r2SCAN run on Ga3PdSr3 (space group C2/m) finished: mean Sr Bader volume = 22.1 Å^3, mean Pd Bader volume = 28.3 Å^3, mean Ga Bader volume = 32.8 Å^3
r²SCAN+U run on Re2CoBa4O12 (space group R-3m) finished: mean atoms-in-molecules (AIM) charge on Ba = 1.63 e, mean atoms-in-molecules (AIM) charge on Co = 1.46 e, mean atoms-in-molecules (AIM) charge on Re = 3.06 e, mean atoms-in-molecules (AIM) charge on O = -1.18 e